Computed values

CoNiSi₄ (C2/m), under +4.5% shear between [010] and [001] by PET-MAD-S 1.6 (machine-learned potential) → elastic strain energy 6.959 meV/atom, shear stress 3.910 GPa
PtFeNi₆ (Fm-3m), biaxially strained by +0.75% in the (001) plane by PET-OMat-S (machine-learned potential) → elastic strain energy 0.972 meV/atom, average in-plane stress (σxx + σyy)/2 (tensile > 0) 1.764 GPa
GeSSe (Cc), -2% uniaxial strain parallel to [001] by PBE → elastic strain energy 1.398 meV/atom, uniaxial tensile stress (negative in compression) -0.716 GPa
ordered Y₂Mg₀.₅Zn₀.₅S₄ (F-43m), +0.75% uniaxial strain parallel to [111] by r2SCAN → elastic strain energy 0.371 meV/atom, uniaxial tensile stress (negative in compression) 0.665 GPa
h-BN (P6₃/mmc), (0001) in-plane biaxial strain of +1.5%, no out-of-plane cell relaxation by GFN1-xTB (tight binding) → elastic strain energy 13.35 meV/atom, average in-plane stress (σxx + σyy)/2 (tensile > 0) 14.96 GPa
ordered Hg₀.₅Zn₀.₅S (P3m1), under +6.75% shear between [1-100] and [11-20] by SevenNet-0 (machine-learned potential) → elastic strain energy 5.611 meV/atom, shear stress 1.131 GPa
MnFe₃Co₂Ni₂ (Fmmm), (001) in-plane biaxial strain of +2%, no out-of-plane cell relaxation by PET-OMat-S (machine-learned potential) → elastic strain energy 10.87 meV/atom, average in-plane stress (σxx + σyy)/2 (tensile > 0) 7.222 GPa
PdCrO₂ (C2/m), biaxially strained by +1% in the (001) plane by PET-OMat-S (machine-learned potential) (remark: doubtful) → elastic strain energy 1.836 meV/atom, average in-plane stress (σxx + σyy)/2 (tensile > 0) 2.458 GPa
ordered In₀.₅Ga₀.₅Se (R3m), +4.5% uniaxial strain parallel to [1-100] by PET-OMAD-S+D3(BJ) (machine-learned potential) → elastic strain energy 9.827 meV/atom, uniaxial tensile stress (negative in compression) 2.813 GPa
Ag₅CuSn₂ (Pm), biaxially strained by +3% in the (001) plane by PET-OMat-S (machine-learned potential) → elastic strain energy 5.186 meV/atom, average in-plane stress (σxx + σyy)/2 (tensile > 0) 1.803 GPa
Li₂Si₂O₅ (Ccc2), biaxially strained by +1% in the (001) plane by PBEsol → elastic strain energy 1.052 meV/atom, average in-plane stress (σxx + σyy)/2 (tensile > 0) 1.804 GPa
InGa₅N₆ (Cm), biaxially strained by -1% in the (001) plane by GFN1-xTB (tight binding) → elastic strain energy 1.348 meV/atom, average in-plane stress (σxx + σyy)/2 (tensile > 0) -1.615 GPa
ordered Si₀.₅Ge₀.₅ (P3m1), +2.4% uniaxial strain parallel to [11-20] by GFN1-xTB (tight binding) → elastic strain energy 4.275 meV/atom, uniaxial tensile stress (negative in compression) 2.393 GPa
SnSi₂ (I4/mmm), biaxially strained by -2.25% in the (110) plane by r2SCAN (remark: doubtful) → elastic strain energy 10.79 meV/atom
ZnCdW2O6 (R32), -4.5% biaxial strain in the (0001) plane, other dimensions held by PBEsol (remark: doubtful) → elastic strain energy 92.52 meV/atom
MgZn₅O₆ (P3m1), biaxially strained by -1.5% in the (10-10) plane by PBEsol → elastic strain energy 3.170 meV/atom, average in-plane stress (σxx + σyy)/2 (tensile > 0) -2.666 GPa